Computed values

We ran PET-MAD-S 1.6 (machine-learned potential) on SrYPd2 (space group Pm, #6) and found that its volume is 25 Å³/atom.
We ran DFT-LDA on Sr2RuAlO6 (space group Fm-3m) (remark: not the ground state; doubtful: the moment doesn't fit the electron count, so bands are partly filled on this k-mesh) and found that its largest spin moment on one atom is 0.786 μB.
When a (0 1 0)-oriented surface of Mn2TiS4 (space group Cm, #8) (thickness t = 6.4 Å) is calculated with HSE, the largest spin moment on one atom is 4.114 μB.
When the In_{Zn} defect (site 1 of 4) in Cd2Zn4S3Se3 (space group Pm, #6) (1 in every 8 substituted) is calculated with HSE, the theoretical widest gap near the Fermi level is 1.664 eV and the theoretical gap between filled and empty levels is 0.000 eV.
We ran r²SCAN on a (10-10)-oriented surface of La3Rh2In3 (space group P-62m, #189) (thickness t = 19.8 Å) and found that its work function is 2.5 eV.
When a (10-10)-oriented surface of Ti5Co (space group P63/mmc, #194) (thickness t = 14.1 Å) is calculated with r²SCAN, the work function is 3.8 eV.
When a (1 0 0)-oriented surface of Au2Ag (space group Cmcm, #63) (thickness t = 6.1 Å) is calculated with WC (remark: doubtful), the density of states within about 0.2 eV of the Fermi level is 0.316 states/eV per atom.
We ran r²SCAN on a (10-10)-oriented surface of NbV5 (space group P-3m1, #164) (thickness t = 14.8 Å) and found that its theoretical band gap is 0.0 eV.
When the Cu_{Al}⁰ defect (12-fold site) in IrCu2Al4 (space group Cmmm, #65) (28-atom simulation cell, with respect to the elemental phases) is calculated with GGA-PBEsol, the defect formation energy is 0.8 eV.
We ran GGA-PBEsol on a neutral Au-on-Cu antisite (site 1 of 7) in RhAuCu14 (space group Amm2) (48-atom cell) and found that its density of states within about 0.4 eV of the Fermi level is 0.390 states/eV per atom.
When LiZrMn2Se6 (space group P-3m1) is calculated with GGA-PBEsol, the density of states within about 0.4 eV of the Fermi level is 0.392 states/eV per atom, the spin polarisation near the Fermi level is 49.76 % and the largest spin moment on one atom is 3.803 μB.
When ZrNbFe3Co (space group R3m, #160) is calculated with mBEEF (remark: not the ground state; doubtful), the net moment is 0.8 μB/atom.